DFT results

Task: estimate the Boltzmann equation in r²SCAN result for CuIn3P2S2 in Fmm2 (temperature: 300).
Answer: κl,avg (300 K, phonon BTE, r2SCAN) 8.95 W/m·K, lattice contribution to the thermal conductivity along the least conducting axis at room temperature, calculated by solving the BTE with the r²SCAN functional 8.16 W/m·K, max/min LTC anisotropy at room temperature (DFT-r2SCAN + BTE) 1.21, mean ratio of phonon line width to phonon frequency at room temperature (DFT-BTE, r2SCAN) 1.68 % and relative coherence contribution to the lattice thermal conductivity at room temperature (BTE, r2SCAN) 1.16 %

Task: estimate the Boltzmann equation in r²SCAN+rVV10 result for Ge2Te3 in C2 (temperature: 300).
Answer: κl,avg (300 K, phonon BTE, r2SCAN) 0.56 W/m·K, lattice contribution to the thermal conductivity along the least conducting axis at room temperature, calculated by solving the BTE with the r²SCAN functional 0.41 W/m·K, max/min LTC anisotropy at room temperature (DFT-r2SCAN + BTE) 1.60, mean relative phonon linewidth at room temperature (dispersion-corrected r2SCAN) 2.3 % and proportion of κ_lat due to interband phonon tunnelling at room temperature (r2SCAN with vdW interactions) 10.25 %

Task: estimate the Boltzmann equation in r²SCAN+rVV10 result for Cd4BeIn2Te8 in I-4m2 (temperature: 300).
Answer: κl,avg (300 K, phonon BTE, r2SCAN) 2.78 W/m·K, lattice contribution to the thermal conductivity along the least conducting axis at room temperature, calculated by solving the BTE with the r²SCAN functional 2.66 W/m·K, max/min LTC anisotropy at room temperature (DFT-r2SCAN + BTE) 1.13, mean ratio of phonon line width to phonon frequency at room temperature (DFT-BTE, r2SCAN) 1.75 % and relative coherence contribution to the lattice thermal conductivity at room temperature (BTE, r2SCAN) 3.12 %

Q: What does Boltzmann equation in r²SCAN give for GaAl3N4 in Pmn21 (temperature: 300)?
A: The κl,avg (300 K, phonon BTE, r2SCAN) is 119.69 W/m·K, the lattice contribution to the thermal conductivity along the least conducting axis at room temperature, calculated by solving the BTE with the r²SCAN functional is 109.26 W/m·K, the max/min LTC anisotropy at room temperature (DFT-r2SCAN + BTE) is 1.16, the r2SCAN average phonon linewidth-to-frequency ratio at room temperature is 0.3 % and the relative coherence contribution to the lattice thermal conductivity at room temperature (BTE, r2SCAN) is 0.00 %.

Task: estimate the Boltzmann equation in r²SCAN result for ZnBeO2 in Pna21 (temperature: 300).
Answer: κl,avg (300 K, phonon BTE, r2SCAN) 22.86 W/m·K, lattice contribution to the thermal conductivity along the least conducting axis at room temperature, calculated by solving the BTE with the r²SCAN functional 20.73 W/m·K, max/min LTC anisotropy at room temperature (DFT-r2SCAN + BTE) 1.16, r2SCAN average phonon linewidth-to-frequency ratio at room temperature 0.9 % and proportion of the phonon thermal conductivity due to interband tunnelling at room temperature in r2SCAN 1.62 %

Q: What does Boltzmann equation in r²SCAN+rVV10 give for BiScS3 in Pnma (temperature: 300)?
A: The κl,avg (300 K, phonon BTE, r2SCAN) is 2.87 W/m·K, the lattice contribution to the thermal conductivity along the least conducting axis at room temperature, calculated by solving the BTE with the r²SCAN functional is 1.35 W/m·K, the max/min LTC anisotropy at room temperature (DFT-r2SCAN + BTE) is 4.12, the mean ratio of phonon line width to phonon frequency at room temperature (DFT-BTE, r2SCAN) is 1.90 % and the relative coherence contribution to the lattice thermal conductivity at room temperature (BTE, r2SCAN) is 7.21 %.

Q: What does Boltzmann equation in r²SCAN give for LaMoO4 in P21/c (temperature: 300)?
A: The κl,avg (300 K, phonon BTE, r2SCAN) is 3.45 W/m·K, the κ_lat along the lowest-conductivity axis (T = 300 K, r²SCAN) is 2.70 W/m·K, the max/min LTC anisotropy at room temperature (DFT-r2SCAN + BTE) is 1.63, the mean ratio of phonon line width to phonon frequency at room temperature (DFT-BTE, r2SCAN) is 2.25 % and the relative coherence contribution to the lattice thermal conductivity at room temperature (BTE, r2SCAN) is 6.47 %.

Task: estimate the Boltzmann equation in r²SCAN result for SnVO4 in I41md (temperature: 300) (remark: without scattering by spins).
Answer: κl,avg (300 K, phonon BTE, r2SCAN) 2.85 W/m·K, κ_lat along the lowest-conductivity axis (T = 300 K, r²SCAN) 2.83 W/m·K and κph anisotropy (most conductive over least conductive direction) at room temperature in r2SCAN 1.02

Q: What does Boltzmann equation in r²SCAN+rVV10 give for CdAl4As4Se in Cm (temperature: 300)?
A: The κl,avg (300 K, phonon BTE, r2SCAN) is 10.89 W/m·K, the lattice contribution to the thermal conductivity along the least conducting axis at room temperature, calculated by solving the BTE with the r²SCAN functional is 8.76 W/m·K, the max/min LTC anisotropy at room temperature (DFT-r2SCAN + BTE) is 1.61, the mean relative phonon linewidth at room temperature (dispersion-corrected r2SCAN) is 0.6 % and the proportion of κ_lat due to interband phonon tunnelling at room temperature (r2SCAN with vdW interactions) is 0.83 %.

Task: estimate the Boltzmann equation in r²SCAN result for Ag2MgGeTe4 in I-4 (temperature: 300).
Answer: κl,avg (300 K, phonon BTE, r2SCAN) 1.05 W/m·K, lattice contribution to the thermal conductivity along the least conducting axis at room temperature, calculated by solving the BTE with the r²SCAN functional 1.03 W/m·K, max/min LTC anisotropy at room temperature (DFT-r2SCAN + BTE) 1.08, mean ratio of phonon line width to phonon frequency at room temperature (DFT-BTE, r2SCAN) 4.01 % and relative coherence contribution to the lattice thermal conductivity at room temperature (BTE, r2SCAN) 7.49 %

Q: What does Boltzmann equation in r²SCAN give for SrZn2O3 in Cmc21 (temperature: 300, grain: 20)?
A: The κl,avg (300 K, phonon BTE, r2SCAN) is 4.45 W/m·K, the lattice contribution to the thermal conductivity along the least conducting axis at room temperature, calculated by solving the BTE with the r²SCAN functional is 3.46 W/m·K, the max/min LTC anisotropy at room temperature (DFT-r2SCAN + BTE) is 1.53, the mean ratio of phonon line width to phonon frequency at room temperature (DFT-BTE, r2SCAN) is 2.37 %, the relative coherence contribution to the lattice thermal conductivity at room temperature (BTE, r2SCAN) is 5.71 % and the isotropically averaged lattice contribution to the thermal conductivity for a crystallite size of 20 nm at room temperature (DFT, r2SCAN) is 2.36 W/m·K.

Q: What does Boltzmann equation in r²SCAN+rVV10 give for SrWN3 in P21/c (temperature: 300, grain: 20)?
A: The κl,avg (300 K, phonon BTE, r2SCAN) is 2.20 W/m·K, the lattice contribution to the thermal conductivity along the least conducting axis at room temperature, calculated by solving the BTE with the r²SCAN functional is 1.53 W/m·K, the max/min LTC anisotropy at room temperature (DFT-r2SCAN + BTE) is 2.09, the mean ratio of phonon line width to phonon frequency at room temperature (DFT-BTE, r2SCAN) is 2.56 %, the relative coherence contribution to the lattice thermal conductivity at room temperature (BTE, r2SCAN) is 10.70 % and the direction-averaged lattice thermal conductivity κL for 20 nm grains at room temperature from dispersion-corrected r2SCAN is 1.32 W/m·K.

Q: What does Boltzmann equation in r²SCAN give for Ca2PtO4 in Pbam (temperature: 300, grain: 20)?
A: The κl,avg (300 K, phonon BTE, r2SCAN) is 16.60 W/m·K, the lattice contribution to the thermal conductivity along the least conducting axis at room temperature, calculated by solving the BTE with the r²SCAN functional is 8.44 W/m·K, the max/min LTC anisotropy at room temperature (DFT-r2SCAN + BTE) is 3.55, the mean ratio of phonon line width to phonon frequency at room temperature (DFT-BTE, r2SCAN) is 1.15 %, the relative coherence contribution to the lattice thermal conductivity at room temperature (BTE, r2SCAN) is 1.78 % and the isotropically averaged lattice contribution to the thermal conductivity for a crystallite size of 20 nm at room temperature (DFT, r2SCAN) is 6.12 W/m·K.

Q: What does Boltzmann equation in r²SCAN give for Ti(CO3)2 in Pa-3 (temperature: 300, grain: 20)?
A: The κl,avg (300 K, phonon BTE, r2SCAN) is 1.27 W/m·K, the lattice contribution to the thermal conductivity along the least conducting axis at room temperature, calculated by solving the BTE with the r²SCAN functional is 1.27 W/m·K, the max/min LTC anisotropy at room temperature (DFT-r2SCAN + BTE) is 1.00, the mean ratio of phonon line width to phonon frequency at room temperature (DFT-BTE, r2SCAN) is 6.29 %, the relative coherence contribution to the lattice thermal conductivity at room temperature (BTE, r2SCAN) is 49.37 % and the isotropically averaged lattice contribution to the thermal conductivity for a crystallite size of 20 nm at room temperature (DFT, r2SCAN) is 1.17 W/m·K.

Task: estimate the Boltzmann equation in r²SCAN+rVV10 result for MgCd2Se3 in Cmc21 (temperature: 300).
Answer: κl,avg (300 K, phonon BTE, r2SCAN) 3.81 W/m·K, lattice contribution to the thermal conductivity along the least conducting axis at room temperature, calculated by solving the BTE with the r²SCAN functional 3.50 W/m·K, max/min LTC anisotropy at room temperature (DFT-r2SCAN + BTE) 1.25, mean ratio of phonon line width to phonon frequency at room temperature (DFT-BTE, r2SCAN) 1.70 % and relative coherence contribution to the lattice thermal conductivity at room temperature (BTE, r2SCAN) 2.45 %